First-principles data

According to MS0, the (100) facet of tetragonal ZrCo₂As₂ (space group P4/nmm, No. 129) (t_film = 7.9 Å) has an electronic density of states near the Fermi level (within about 0.2 eV) of 0.342 states/eV per atom, a spin polarisation in the vicinity of the Fermi level of 7.03 % and a maximum site-projected spin moment of 1.370 μB.
According to r²SCAN, an Al_La× center (next to 4 Ag, 1 Al and 9 La) in tetragonal La₄AgAl (space group P4/mmm, No. 123) (24-atom simulation cell) has a mean outward relaxation of the nearest neighbours around the defect of -0.151 Å and a maximum host-atom displacement of 0.429 Å.
At the r²SCAN level, a neutral O interstitial in IrAg2CuAl4 (space group P3m1) (32-atom cell, from the pure elements) shows a formation energy of -2.25 eV.
According to GGA-PBEsol, rhombohedral Sc₂GaAl₂N₅ (space group R3̄m, No. 166) has a formation energy of -1.33 eV/atom.